{"formula": "Ba-Ga-Al compound Ba₃Ga₄Al₂", "sg": "C2/m", "xc": "r2SCAN meta-GGA", "interband contribution to ε_2 at 3 eV": 14, "interband contribution to ε_2 at 5 eV": 5.8}
{"formula": "Au₅Sb (gold antimonide)", "sg": "Cmmm", "xc": "r2SCAN meta-GGA", "average interband dielectric loss factor ε″ over the 800–2500 nm band": 48}